According to r²SCAN+rVV10, tetragonal PdCo2Ti2(100) surface (P4/mbm, tetragonal) (film thickness 10.1 Å) has a surface energy of 2.59 J/m².
According to PBEsol, a neutral Au vacancy (14-fold site) in Ti3Au4 (I4/mmm) (35-atom cell) has a density of states within about 0.4 eV of the Fermi level of 0.679 states/eV per atom, a spin polarisation near the Fermi level of 7.67 %, a net spin moment of the cell of 1.723 μB and a largest spin moment on one atom of 0.320 μB.
At the r2SCAN level, monoclinic Al8Ni3 (C2/m, monoclinic) shows a lattice constant a of 8.442 Å, a lattice constant b of 3.714 Å and a lattice constant c of 9.841 Å.
At the HSE06 level, monoclinic Ga2HgSe2(010) surface (C2/m, monoclinic) (film thickness 9.3 Å) shows an electron affinity of 3.87 eV.
According to LDA, the (11-20) surface of InGaF6 (R-3) (5.2 Å film) (remark: doubtful: it includes the strain energy of another functional's geometry) has a surface energy of 0.90 J/m².
According to r2SCAN, MnGa6 (Cmcm) has a lattice constant a of 7.488 Å, a lattice constant b of 6.497 Å and a lattice constant c of 8.875 Å.
According to r²SCAN+rVV10, Ca substituting for Lu in LuO2 (C2/m) (1 in 8) has a substitution energy of 3.80 eV.
At the PBEsol level, Ag substituting for Ir (next to 3 Ce and 6 Sn) in CeIrSn (P-62m) (1 in 9) shows a lattice constant a of 7.419 Å, a lattice constant c of 4.052 Å, a mean distance from the doped site to its 9 nearest neighbours of 2.917 Å and a change in volume per atom of 1.290 %.
According to r²SCAN0, Co substituting for Zr in cubic BaZrO3 (Pm-3m) (1 in 8) (remark: doubtful) has a calculated widest gap near the Fermi level of 2.796 eV, a calculated gap between filled and empty levels of 2.796 eV, a net spin moment of the cell of 5 μB and a largest spin moment on one atom of 3.523 μB. When undoped BaZrO3 (cubic perovskite, Pm-3m) is measured, the band gap is 5.3 eV.
At the r2SCAN level, Si at the Nb position in hexagonal Nb3Se4 (P6_3/m, hexagonal) (1 out of 12) shows a density of states within about 0.4 eV of the Fermi level of 0.385 states/eV per atom.
According to PBEsol, a neutral Cu-on-Cr antisite in CuZnCr4S8 (I-4m2) (28-atom cell) has a density of states within about 0.4 eV of the Fermi level of 0.418 states/eV per atom, a spin polarisation near the Fermi level of 65.58 %, a net spin moment of the cell of 17.08 μB and a largest spin moment on one atom of 2.598 μB.
At the r²SCAN+SOC level, hexagonal AlCu3La2 (P6_3/mmc, hexagonal) (remark: doubtful: it includes the strain energy of another functional's geometry) shows an energy of formation of -0.28 eV per atom.
At the PBEsol level, tetragonal Al2CuAgTe4(100) surface (I-42m, tetragonal) (film thickness 6.1 Å) shows an ionization potential of 5.07 eV.
According to TASK, hexagonal Ca3SeC3(11-20) surface (P-6m2, hexagonal) (film thickness 6.1 Å) has an ionization potential of 2.89 eV.
According to r2SCAN, monoclinic Ag5Te2Se(110) surface (C2/c, monoclinic) (film thickness 8.7 Å) has a mean distance to the nearest neighbour of 2.637 Å, a distance between the film's outermost nuclei of 7.486 Å and a shortest distance between two atoms of 2.546 Å.
According to SevenNet-0 (machine-learned potential), Li3Hg2In3Se6S2 (P1) has a transverse speed of sound in a polycrystal of 1.579 km/s and an elastic Debye temperature of 175.6 K.